First-principles data

crystal, space group, system, functional, result, experimental value
PbBiGaTe4, I-4m2, -, DFT-r2SCAN, unit-cell parameter a 6.271 Å; cell parameter along the c axis 12.31 Å; density 6.837 g/cm^3; average nearest-neighbour interatomic distance 2.914 Å, -
MnTe, Cmcm, uniaxial [010] strain of -2%, DFT-PBEsol, unit-cell parameter a 3.919 Å; lattice parameter b 7.240 Å; cell parameter along the c axis 5.834 Å; density 7.324 g/cm^3; average nearest-neighbour interatomic distance 2.735 Å; shortest Mn–X distance (X in the first shell) 2.735 Å, "unstrained MnTe (hexagonal, P63/mmc): density = 6 g/cm³ (298 K)"
PdPtSi2, Pmn2_1, -, DFT-PBEsol, unit-cell parameter a 3.542 Å; lattice parameter b 5.550 Å; cell parameter along the c axis 5.982 Å; density 10.10 g/cm^3; average nearest-neighbour interatomic distance 2.423 Å; shortest Pt–X distance (X in the first shell) 2.432 Å, -
MoW2TaSe8, Pmm2, (010) in-plane biaxial strain of -1%, PBE+D3(BJ), unit-cell parameter a 3.285 Å; lattice parameter b 12.70 Å; cell parameter along the c axis 5.695 Å; density 8.918 g/cm^3; average nearest-neighbour interatomic distance 2.537 Å; shortest Mo–X distance (X in the first shell) 2.530 Å, -
SnTiMg2O6, R3, -, DFT-PBEsol, unit-cell parameter a 5.171 Å; cell parameter along the c axis 13.96 Å; density 4.794 g/cm^3; average nearest-neighbour interatomic distance 1.974 Å; shortest Sn–X distance (X in the first shell) 2.017 Å; longest Sn–neighbour distance in the first coordination sphere 2.158 Å, -
WCoP, Pnma, (001) in-plane biaxial strain of +1.5%, DFT-PBE, unit-cell parameter a 5.876 Å; lattice parameter b 3.810 Å; cell parameter along the c axis 6.665 Å; density 12.19 g/cm^3; average nearest-neighbour interatomic distance 2.259 Å; shortest W–X distance (X in the first shell) 2.373 Å, -
WO3, Imma, -, DFT-PBEsol, unit-cell parameter a 5.386 Å; lattice parameter b 7.537 Å; cell parameter along the c axis 5.329 Å; density 7.118 g/cm^3; average nearest-neighbour interatomic distance 1.905 Å, "WO3 (P21/c): density = 7.16 g/cm³ (crystalline, approximate)"
Ge2SSe, -, two-dimensional structure, DFT-PBE, unit-cell parameter a 3.847 Å; average nearest-neighbour interatomic distance 2.470 Å; height difference Δz between the highest and lowest atoms 2.502 Å; shortest Ge–X distance (X in the first shell) 2.402 Å; longest Ge–neighbour distance in the first coordination sphere 2.628 Å, -